Nb2MoReSe8 (No. 156), at the lattice parameters of Nb2MoReS8; r2SCAN+rVV10; net spin moment: 0.16 μ_B/atom
MnCo8 (No. 139); vdW-DF2; net spin moment: 1.70 μ_B/atom
PdFeCl4 (No. 82), up-up-down-down magnetic structure; rMS-RPBEl; net spin moment: 0.00 μ_B/atom
La3TiAl2O9 (No. 164); OFR2; net spin moment: 0.06 μ_B/atom
Be5Fe (No. 216), +1.5% uniaxial deformation along [001]; HSE06; net spin moment: 0.39 μ_B/atom
FeCoSi (No. 156); PBEsol; net spin moment: 0.94 μ_B/atom
wolframite nickel tungsten oxide, pressure: 4 GPa; HSE06; net spin moment: 0.33 μ_B/atom
TiHf2VO8 (No. 21), -1% (100) biaxial strain; WC; net spin moment: 0.08 μ_B/atom
BaOsF6 (No. 148); HISS; net spin moment: 0.25 μ_B/atom
HfZr2CrC4 (No. 1), atomic ordering with P1 symmetry; HSE03; net spin moment: 0.27 μ_B/atom
La2NiO4 (No. 139), (001) in-plane biaxial strain of +2%, no out-of-plane cell relaxation; PBEsol; net spin moment: 0.08 μ_B/atom
MnAgCuAl (No. 216), +1% (001) biaxial strain; r2SCAN; net spin moment: 0.99 μ_B/atom
MnRuPtGa (No. 160); HSE06; net spin moment: 0.00 μ_B/atom
TiNbCu4Al2 (No. 123); r2SCAN (remark: doubtful); net spin moment: 0.16 μ_B/atom
Ca2MnI6 (P-31m), at 1 GPa; LDA; net spin moment: 0.56 μ_B/atom
AuCuFe2O4 (No. 187), at the lattice parameters of AgCuFe2O4; r2SCAN (remark: doubtful: a control may not isolate what it is meant to, or may not be quite as described); net spin moment: 1.23 μ_B/atom
ScMnAsO (No. 129), up-up-down-down magnetic structure; LDA; net spin moment: 0.00 μ_B/atom
Fe6CN2 (No. 162), pressure: 10 GPa; PBEsol; net spin moment: 0.85 μ_B/atom
CaSb2RuO6 (No. 146); rVV10; net spin moment: 0.20 μ_B/atom
Fe5Co6In (No. 71), +1.6% (001) biaxial strain; HSE06; net spin moment: 2.08 μ_B/atom
Co5Cu3 (R-3m), +2.25% biaxial strain in the (0001) plane; PBEsol; net spin moment: 1.06 μ_B/atom
Nb3Co (P4/mmm); AM05; net spin moment: 0.21 μ_B/atom
Fe3Au8 (No. 12), at the lattice parameters of Fe3Pd8; r2SCAN; net spin moment: 0.89 μ_B/atom
Mo2V2STe7 (No. 156), -0.5% uniaxial deformation along [0001]; r2SCAN+D3(BJ); net spin moment: 0.17 μ_B/atom